DFT results

1. monoclinic hafnium(IV) oxide, Y–Mg defect pair (Y(Hf)–Mg(Hf)), charge 0, spin 1/2, about C1 symmetry, nucleus: O with 1 O at 1.32 Å, 1 Hf at 2.29 Å and 1 Mg at 2.30 Å, with the most spin: DD-PBE0 on HSE06 geometries isotropic hyperfine interaction with the oxygen-17 nucleus -38.3 MHz, ¹⁷O anisotropic HFCC A_aniso (A∥ = A_iso + 2A_aniso) -79.4 MHz, spin-up minus spin-down electron count in the atom's Voronoi cell 0.442 electrons
2. alpha-aluminum(III) oxide in R-3c, La–La defect pair (La(Al)–La(Al)), charge -1, spin 1/2, about C1 symmetry, nucleus: O with 3 Al at 1.81 to 2.01 Å and 1 La at 2.45 Å, 2.45 Å from the atom with the most spin: PBEsol on HSE06 geometries isotropic hyperfine interaction with the oxygen-17 nucleus -68.6 MHz, ¹⁷O anisotropic HFCC A_aniso (A∥ = A_iso + 2A_aniso) -2.21 MHz, electric quadrupole interaction constant eQV_zz/h of O-17 3.61 MHz, spin-up minus spin-down electron count in the atom's Voronoi cell 0.050 electrons